First-principles data

When Sc5S3 (Pnma) is calculated with DFT (r2SCAN), the density is 3.71 g/cm³, the energy above competing phases is 190 meV/atom, the cohesive energy is 5.03 eV/atom and the states at Fermi level is 0.54 per eV per atom.
We ran r2SCAN+rVV10 on rhombohedral Bi4Te3S3 (R3m) and found that its density is 7.20 g/cm³, its energy above competing phases is 14 meV/atom and its cohesive energy is 3.05 eV/atom.
We ran r2SCAN+D4 on rhombohedral AgRhS2 (R3m) and found that its density is 6.37 g/cm³ and its energy above competing phases is 29 meV/atom.
When orthorhombic V12CuGe3 (Pmmm) is calculated with DFT (PBEsol), the density is 7.18 g/cm³, the energy above competing phases is 28 meV/atom and the states at Fermi level is 1.66 per eV per atom.
When tetragonal MnPd7P2 (I4/mmm) is calculated with DFT (r2SCAN), the density is 9.50 g/cm³, the energy above competing phases is 16 meV/atom, the cohesive energy is 4.38 eV/atom and the states at Fermi level is 0.41 per eV per atom.
We ran r2SCAN+rVV10 on Zn4MnTe4Se (I-4) and found that its density is 5.48 g/cm³, its energy above competing phases is 38 meV/atom and its cohesive energy is 2.87 eV/atom.
When hexagonal SrPt3Cu2 (P6/mmm) is calculated with DFT (r2SCAN), the density is 12.72 g/cm³, the energy above competing phases is -21 meV/atom, the cohesive energy is 5.02 eV/atom and the states at Fermi level is 0.45 per eV per atom.
When triclinic Cu2ZnSnTe3Se (P1) is calculated with DFT (r2SCAN), the density is 5.90 g/cm³, the energy above competing phases is 36 meV/atom and the cohesive energy is 3.05 eV/atom.